DFT results

Task: estimate the BEEF-vdW result for ordered Ta0.75Nb0.25Ni4Al (P-43m, No. 215).
Answer: density of states within about 0.4 eV of the Fermi level 0.846 states/eV per atom

Task: estimate the r2SCAN result for ZrBi (P213).
Answer: density of states within about 0.4 eV of the Fermi level 0.461 states/eV per atom

Q: What does vdW-DF-cx give for La substituting for V in paramontroseite VO2 (Pnma) (1 in 8)?
A: The density of states within about 0.4 eV of the Fermi level is 0.315 states/eV per atom, the spin polarisation near the Fermi level is 77.09 %, the net spin moment of the cell is 5.982 μB and the largest spin moment on one atom is 1.608 μB.

Q: What does vdW-DF2 give for Ca5Ge3H (Fmmm, No. 69)?
A: The density of states within about 0.4 eV of the Fermi level is 0.524 states/eV per atom.